With transition-state theory on HSE06-D3(BJ)//r2SCAN+rVV10, we obtain for a full inhibitor layer of pyridine (bound by pyridine → pyridine*) on a-Al2O3 slab with 7.2 surface OH per nm² (1.11 nm² cell, 0.9 molecules per nm²) (remark: r2SCAN+rVV10 missed its lab check on layers' densities and losses; one more molecule would fit; one patch of a glass that a learned potential made; the slab has a lower form) a log10 of the rate constant of molecular desorption in s⁻¹ (150 °C) of 1.6, a log10 of the rate constant of molecular desorption in s⁻¹ (250 °C) of 4.6, a log10 of the rate constant of molecular desorption in s⁻¹ (350 °C) of 6.6 and a log10 of the rate constant of molecular desorption in s⁻¹ (450 °C) of 8.0.
Calculations on tricarbonyl(cycloheptatriene)molybdenum adsorbed on a full inhibitor layer of aniline (bound by aniline → C6H6N* + ½ H2; 2.6 per nm²) on bare (110) face of molybdenum (1.54 nm² cell) with transition-state theory on rev-vdW-DF2//r2SCAN+rVV10 (remark: not checked against measurements; its electronic state is in doubt; with estimated vibrations) yield a log10 of the rate constant of molecular desorption in s⁻¹ (150 °C) of 11.9.
With transition-state theory on optB88-vdW//r2SCAN+rVV10, we obtain for HfCl4 adsorbed on a full inhibitor layer of butylphosphonic acid (bound by BuPO3H2 → PC4H10O3* + ½ H2; 5.6 per nm²) on bare TiN(100) (1.78 nm² cell) (remark: not checked against measurements; its electronic state is in doubt; with estimated vibrations) a log10 of the rate constant of molecular desorption in s⁻¹ (150 °C) of 12.6.
Calculations on a full inhibitor layer of pyridine (bound by pyridine → pyridine*) on a-SiO2 slab with 4.1 surface OH per nm² (1.45 nm² cell, 2.1 molecules per nm²) with transition-state theory on optB88-vdW//r2SCAN+rVV10 (remark: r2SCAN+rVV10 missed its lab check on layers' densities and losses; one more molecule would fit; one patch of a glass that a learned potential made; the slab has a lower form; this layer may not form) yield a log10 of the rate constant of molecular desorption in s⁻¹ (150 °C) of 6.8, a log10 of the rate constant of molecular desorption in s⁻¹ (250 °C) of 8.7, a log10 of the rate constant of molecular desorption in s⁻¹ (350 °C) of 10.0 and a log10 of the rate constant of molecular desorption in s⁻¹ (450 °C) of 10.9.
With transition-state theory on ωB97M-V//r2SCAN+rVV10, we obtain for H2 adsorbed on a full inhibitor layer of trichloro(propyl)silane (bound by Si(nPr)Cl3 + H* → SiC3H7Cl2* + HCl; 2.6 per nm²) on non-crystalline Si3N4 with 4.3 surface NH2 and 4.3 surface NH per square nanometer (1.16 nm² cell) (remark: r2SCAN+rVV10 missed its lab check on layers' densities and losses; one patch of a glass that a learned potential made; the slab has a lower form) a log10 of the rate constant of molecular desorption in s⁻¹ (150 °C) of 12.8, a log10 of the rate constant of molecular desorption in s⁻¹ (250 °C) of 12.8, a log10 of the rate constant of molecular desorption in s⁻¹ (350 °C) of 12.8 and a log10 of the rate constant of molecular desorption in s⁻¹ (450 °C) of 12.7.
With transition-state theory on HSE06-D3(BJ)//r2SCAN+rVV10, we obtain for Si2Cl6 adsorbed on Si(100)-(2×1), with one H on each dimer atom (1.18 nm² cell) (remark: not checked against measurements) a log10 of the rate constant of molecular desorption in s⁻¹ (150 °C) of 10.2, a log10 of the rate constant of molecular desorption in s⁻¹ (250 °C) of 11.6, a log10 of the rate constant of molecular desorption in s⁻¹ (350 °C) of 12.5 and a log10 of the rate constant of molecular desorption in s⁻¹ (450 °C) of 13.1.
With transition-state theory on optB88-vdW//r2SCAN+rVV10, we obtain for tricarbonyl(2,3-dimethylbutadiene)ruthenium adsorbed on a full inhibitor layer of 3-hexyne (bound by hexyne → C6H9* + ½ H2; 3.2 per nm²), less one molecule per cell, on bare Ru(0001) (1.57 nm² cell) (remark: not checked against measurements; the adsorbed precursor has a lower state, perhaps behind a barrier; with estimated vibrations) a log10 of the rate constant of molecular desorption in s⁻¹ (150 °C) of 11.7.
Calculations on MoCl5 adsorbed on a full inhibitor layer of butylphosphonic acid (bound by BuPO3H2 + OH* → PC4H10O3* + H2O; 3.3 per nm²) on a-HfO2 slab with 6.7 surface OH per nm² (1.19 nm² cell) with transition-state theory on HSE06-D3(BJ)//r2SCAN+rVV10 (remark: not checked against measurements; one patch of a glass that a learned potential made; the adsorbed precursor has a lower state, perhaps behind a barrier; with estimated vibrations) yield a log10 of the rate constant of molecular desorption in s⁻¹ (250 °C) of 11.1, a log10 of the rate constant of molecular desorption in s⁻¹ (400 °C) of 12.4 and a log10 of the rate constant of molecular desorption in s⁻¹ (550 °C) of 13.1.